clean Ir(111), surface Ir atom (bonded to H and 9 Ir; level with the adsorbate-free surface's top heavy atom; one of 2 alike) beside the adsorbed product of the step AlHMe2 → AlMe2* + H*, coverage 0.98 per nm² | PBEsol ΔSCF on r2SCAN+rVV10 geometries (remark: its lab check passed, but had no case like this; the product may have lower forms) | Ir 4f7/2 core-level binding energy (CLBE, Fermi-level reference, aligned to one measured peak): 60.36 eV | iridium 4f7/2 core-electron binding energy shift (ΔCEBE) from the same level in the substrate: -0.45 eV